Computed values

DFT-PBEsol run on Si3GeSn2 (space group I-4m2) finished: lowest optical phonon at the zone centre (negative if imaginary) = 61.84 cm⁻¹
DFT (LDA) run on AlGa4P5 (space group R3m) finished: lowest optical phonon at the zone centre (negative if imaginary) = 58.85 cm⁻¹
PET-MAD-S 1.6 (machine-learned potential) run on Al4P2S3 (space group P-6m2) finished: lowest optical phonon at the zone centre (negative if imaginary) = 65.52 cm⁻¹
DFT-PBEsol run on AlScO3 (space group R3c) finished: lowest optical phonon at the zone centre (negative if imaginary) = 238.2 cm⁻¹
SevenNet-l3i5 (machine-learned potential) run on MoNbB4 (space group P6/mmm) finished: lowest optical phonon at the zone centre (negative if imaginary) = 92.97 cm⁻¹
DFT-PBE run on Zn3Si2GeN6 (space group P31m) finished: lowest optical phonon at the zone centre (negative if imaginary) = 138.7 cm⁻¹
MACE-MPA-0 (machine-learned potential) run on Si3Ge2Sn (space group P3m1) finished: lowest optical phonon at the zone centre (negative if imaginary) = 60.77 cm⁻¹
SevenNet-0 (machine-learned potential) run on AlCuCoTi (space group P4mm) finished: lowest optical phonon at the zone centre (negative if imaginary) = 127.0 cm⁻¹
PET-OMAD-S+D3(BJ) (machine-learned potential) run on Zn4CdS4Te (space group R3m) finished: lowest optical phonon at the zone centre (negative if imaginary) = 27.99 cm⁻¹
DFT-PBEsol run on Zn2HgSeTe2 (space group P3m1) finished: lowest optical phonon at the zone centre (negative if imaginary) = 22.52 cm⁻¹
PET-OMAD-S (machine-learned potential) run on Pt4InSb (space group C2/m) finished: lowest optical phonon at the zone centre (negative if imaginary) = 40.90 cm⁻¹
PET-OMat-S (machine-learned potential) run on Ti2SiTe6 (space group C2/m) finished: lowest optical phonon at the zone centre (negative if imaginary) = 50.50 cm⁻¹
MACE-MPA-0+D3(BJ) (machine-learned potential) run on Sb2SeTe2 (space group Pm) finished: lowest optical phonon at the zone centre (negative if imaginary) = 51.34 cm⁻¹
PET-OMAD-S+D3(BJ) (machine-learned potential) run on Ir2SbAsS2 (space group P21) finished: lowest optical phonon at the zone centre (negative if imaginary) = 108.3 cm⁻¹
SevenNet-l3i5 (machine-learned potential) run on Si3C2Ge (space group I-4m2) (remark: doubtful: it relaxed to a cell whose proportions differ from the given one's by over 8%) finished: lowest optical phonon at the zone centre (negative if imaginary) = 113.0 cm⁻¹
PET-OMat-S (machine-learned potential) run on GeSi2C2Sn (space group Cm) finished: lowest optical phonon at the zone centre (negative if imaginary) = 111.3 cm⁻¹
MACE-MPA-0 (machine-learned potential) run on Sc3Y2N5 (space group Immm) finished: lowest optical phonon at the zone centre (negative if imaginary) = 103.8 cm⁻¹
DFT-PBEsol run on WMoN2 (space group P3m1) finished: lowest optical phonon at the zone centre (negative if imaginary) = 92.96 cm⁻¹
SevenNet-0 (machine-learned potential) run on Ni2GeSi (space group P21/m) finished: lowest optical phonon at the zone centre (negative if imaginary) = 90.39 cm⁻¹
DFT-PBEsol run on RbCsO2 (space group Imm2) finished: lowest optical phonon at the zone centre (negative if imaginary) = 80.70 cm⁻¹
PET-MAD-S 1.6+D3(BJ) (machine-learned potential) run on BiAgPCl (space group R3m) finished: lowest optical phonon at the zone centre (negative if imaginary) = 52.16 cm⁻¹
PET-OMat-S (machine-learned potential) run on ZnCuS4 (space group P21/c) finished: lowest optical phonon at the zone centre (negative if imaginary) = 77.46 cm⁻¹
MACE-MPA-0 (machine-learned potential) run on NiPdSi2 (space group P21/m) finished: lowest optical phonon at the zone centre (negative if imaginary) = 105.9 cm⁻¹
MACE-MPA-0 (machine-learned potential) run on Hg3Cd2Se2Te3 (space group Imm2) finished: lowest optical phonon at the zone centre (negative if imaginary) = 21.76 cm⁻¹
DFT-PBEsol run on Cd2PI (space group P3m1) finished: lowest optical phonon at the zone centre (negative if imaginary) = 29.85 cm⁻¹
PET-OMat-S (machine-learned potential) run on Zn2Cu3 (space group Immm) finished: lowest optical phonon at the zone centre (negative if imaginary) = 88.26 cm⁻¹
PET-MAD-S 1.6+D3(BJ) (machine-learned potential) run on In5As4Sb (space group I-4m2) finished: lowest optical phonon at the zone centre (negative if imaginary) = 39.14 cm⁻¹
DFT (LDA) run on InScO3 (space group R3c) finished: lowest optical phonon at the zone centre (negative if imaginary) = 146.4 cm⁻¹, mean electronic relative permittivity = 4.755, long-wavelength refractive index (mean over directions) = 2.181, birefringence (extraordinary less ordinary index) = -0.070
MACE-MPA-0 (machine-learned potential) run on Cu2NiCo2 (space group Immm) finished: lowest optical phonon at the zone centre (negative if imaginary) = 102.7 cm⁻¹
PET-MAD-S 1.6+D3(BJ) (machine-learned potential) run on MoWSe3Te (space group Pmc21) finished: lowest optical phonon at the zone centre (negative if imaginary) = 20.82 cm⁻¹
SevenNet-l3i5 (machine-learned potential) run on Ti2VCN2 (space group P3m1) finished: lowest optical phonon at the zone centre (negative if imaginary) = 158.1 cm⁻¹
PET-OMat-S (machine-learned potential) run on Al6Cu2NiCo (space group P3m1) finished: lowest optical phonon at the zone centre (negative if imaginary) = 95.45 cm⁻¹